Simulation summary

## Ti5B2Sb in I4/mcm
r2SCAN results
incompressibility K: 139 GPa

## hexagonal Ta7DyO19 in P-6c2
r2SCAN results
incompressibility K: 202 GPa

## CaRu3B2 in P6/mmm
r2SCAN results
incompressibility K: 204 GPa

## tetragonal Ir3NiCa2Ge4 in P-4m2
r2SCAN results
incompressibility K: 132 GPa

## orthorhombic InHg2KS4 in I222
r2SCAN+rVV10 results
incompressibility K: 23.0 GPa

## Y3CoGa3 in C2/m
r2SCAN results
incompressibility K: 74.3 GPa

## triclinic SrZnSnP2O8 in P-1
r2SCAN results
incompressibility K: 37.9 GPa

## orthorhombic ZnCu2Y2 in Immm
r2SCAN results
incompressibility K: 77.9 GPa

## orthorhombic SnPtRuMg in Pmmm
r2SCAN results
incompressibility K: 164 GPa

## Sr2La2CuTi3O12 in P4/mmm
r2SCAN results
incompressibility K: 130 GPa

## orthorhombic In5MgSr6 in Immm
r2SCAN results
incompressibility K: 28.8 GPa

## hexagonal Sn3Zr5Mg in P63/mcm
r2SCAN results
incompressibility K: 105 GPa

## monoclinic Nb13KO33 in C2/m
r2SCAN results
incompressibility K: 164 GPa

## hexagonal Rh3Ni2Sr in P6/mmm
r2SCAN results
incompressibility K: 147 GPa

## tetragonal Nb4TiC4 in I4/m
r2SCAN results
incompressibility K: 230 GPa

## orthorhombic Cu2Ir3RuB3 in Amm2
r2SCAN results
incompressibility K: 258 GPa

## monoclinic Al2ZnSc2 in C2/m
r2SCAN results
incompressibility K: 76.4 GPa

## tetragonal Mn2TbBaO5 in P4/nmm
r2SCAN+U results
incompressibility K: 123 GPa

## Ba2SiO2S2 in P21/m
r2SCAN results
incompressibility K: 43.5 GPa

## CdS in P42/mnm
r2SCAN+rVV10 results
incompressibility K: 54.4 GPa
experiment: CdS (wurtzite, P63mc): bulk modulus 62.6 GPa

## BiNbO4 in C2/c
r2SCAN results
incompressibility K: 132 GPa

## monoclinic Zr4MgO9 in C2/m
r2SCAN results
incompressibility K: 169 GPa

## tetragonal C12H12Ag2N8Zn in P-421c
r2SCAN+rVV10 results
incompressibility K: 22.1 GPa

## tetragonal Sn3Sc4Y2O2 in I4/mmm
r2SCAN results
incompressibility K: 87.2 GPa

## trigonal Nb4Ca5O15 in P-3m1
r2SCAN results
incompressibility K: 134 GPa

## jeremejevite Al6B5O15F3
r2SCAN results
incompressibility K: 164 GPa

## BaSb2S4 in Cc
r2SCAN+rVV10 results
incompressibility K: 20.1 GPa

## rhombohedral CaZr4P6O24 in R-3
r2SCAN results
incompressibility K: 92.4 GPa

## monoclinic BiCoSc4 in C2/c
r2SCAN results
incompressibility K: 58.7 GPa

## Ba2Sr6RhPd in Fm-3m
r2SCAN results
incompressibility K: 19.5 GPa

## triclinic C10H10Cl2HgN6O2 in P-1
r2SCAN+rVV10 results
incompressibility K: 14.5 GPa

## tetragonal PtCoZr4 in P4/mcc
r2SCAN results
incompressibility K: 116 GPa